Calculated properties

Calculations on BeAl2SiN4 in I-42m with PBEsol yield a stiffness matrix element C33 of 336.6 GPa, a stiffness matrix element C44 of 193.8 GPa, a Poisson's ratio (Voigt–Reuss–Hill average) of 0.233, a polycrystalline longitudinal sound velocity of 11.00 km/s, a transverse acoustic velocity vT in polycrystalline form of 6.491 km/s and a Debye characteristic temperature from elastic data of 1014 K.